Simulation summary

crystal; space group; system; method; remark; formation energy [eV]
Ge5Si2C; Pm; neutral C vacancy, 32-atom cell, from the pure elements; PET-MAD-S 1.6 (machine-learned potential); -; -0.26
rhombohedral strontium hafnate; R-3c; neutral Hf_Sr center, 40 atoms per supercell, pure elements as reference; r2SCAN; -; 4.86
cubic CuRa2PoO6; Fm-3m; neutral Po_Cu center, 40 atoms per supercell, pure elements as reference; mBEEF; doubtful: it includes the strain energy of another functional's geometry; -3.03
orthorhombic Mo4Nb3Ta; Pmmm; neutral v_Nb center (site 1 of 2), 32 atoms per supercell, pure elements as reference; r²SCAN+SOC; doubtful: it includes the strain energy of another functional's geometry; 4.79
rhombohedral InAuO2; R-3m; neutral Au_i center, 28 atoms per supercell, pure elements as reference; PBEsol; -; 2.40
tetragonal Zn2Ru2CaB; P4/mmm; neutral v_B center, 24 atoms per supercell, pure elements as reference; HSE06; doubtful: it includes the strain energy of another functional's geometry; 2.84
Rh2Sb; Pnma; neutral Sb-on-Rh antisite (site 2 of 2), 24-atom cell, Rh-rich; LDA; doubtful: it includes the strain energy of another functional's geometry; 3.18
SrPtWO6; P312; neutral F interstitial, 27-atom cell, from the pure elements; WC; -; -1.23
BaGa3Al4; P4/mmm; neutral Ga vacancy (8-fold site), 32-atom cell, from the pure elements; PET-OMat-S (machine-learned potential); -; 0.64
cubic Pd3ErS4; Pm-3n; neutral Pd_i center, 32 atoms per supercell, pure elements as reference; PBEsol; -; 1.23
tetragonal SnMgK2Te4; I-42m; neutral v_Mg center, 32 atoms per supercell, pure elements as reference; LDA; doubtful: it includes the strain energy of another functional's geometry; 3.74
tetragonal Cu2LaO4; I4_1/a; neutral v_O center, 28 atoms per supercell, pure elements as reference; BEEF-vdW; doubtful: it includes the strain energy of another functional's geometry; 1.85